DFT results

| formula | system | theory | remark | molecular E_ads, negative for exothermic adsorption [eV] |
|---|---|---|---|---|
| bare Ru(0001) slab | tetrakis(dimethylamido)hafnium adsorbed on a full inhibitor layer of HCOOH (bound by HCOOH → CHO2* + ½ H2; 7.6 per nm²), in-plane cell area 1.57 nm² | rev-vdW-DF2//r2SCAN+rVV10 | not checked against measurements | -0.80 |
| a-SiO2 with a surface OH coverage of 4.1 per nm² | tricarbonyl(1,3-cyclohexadiene)ruthenium adsorbed on a full inhibitor layer of butylphosphonic acid (bound by BuPO3H2 + OH* → PC4H10O3* + H2O; 3.4 per nm²), in-plane cell area 1.45 nm² | optB88-vdW//r2SCAN+rVV10 | not checked against measurements; one patch of a glass that a learned potential made; the slab has a lower form | -1.00 |
| β-Si3N4(0001) with 6.0 OH and 6.0 NH per nm² | MoO2Cl2 adsorbed on a full inhibitor layer of (dimethylamino)trimethylsilane (bound by SiMe3(NMe2) + H* → SiC3H9* + C2H7N; 2.0 per nm²), less one molecule per cell,, 1.50 nm² cell | r2SCAN+rVV10 | not checked against measurements; the slab has a lower form | -0.76 |
| bare W(110) | Si2Cl6 adsorbed on a full inhibitor layer of (dimethylamino)trimethylsilane (bound by SiMe3(NMe2) → SiC5H14N* + ½ H2; 2.0 per nm²), 1.48 nm² cell | r2SCAN+rVV10 | not checked against measurements; it binds more strongly between the inhibitors | -0.47 |
| bare Mo(110) slab | Mo(CO)6 adsorbed on a full inhibitor layer of acetylacetone (enol) (bound by Hacac → C5H7O2* + ½ H2; 3.3 per nm²), less one molecule per cell,, in-plane cell area 1.54 nm² | rev-vdW-DF2//r2SCAN+rVV10 | not checked against measurements | -0.41 |
| bare Cu(111) | MoO2Cl2 adsorbed on a full inhibitor layer of butylphosphonic acid (bound by BuPO3H2 → PC4H10O3* + ½ H2; 5.4 per nm²), less one molecule per cell,, 1.48 nm² cell | r2SCAN+rVV10 | not checked against measurements; the reference layer relaxed to a lower form | -0.55 |
| a-HfO2 with a surface OH coverage of 6.7 per nm² | (cyclopentadienyl)tris(dimethylamido)hafnium adsorbed on a full inhibitor layer of butyltrihydroxysilane (bound by Si(nBu)(OH)3 + OH* → SiC4H11O3* + H2O; 4.2 per nm²), less one molecule per cell,, in-plane cell area 1.19 nm² | optB88-vdW//r2SCAN+rVV10 | not checked against measurements; includes a rearrangement of the surface; one patch of a glass that a learned potential made; the reference layer relaxed to a lower form | -1.14 |